{"compound": "InGeTe₂", "space_group": "R-3m, #166", "method": "LDA", "V/N [Å^3/atom]": 27.0}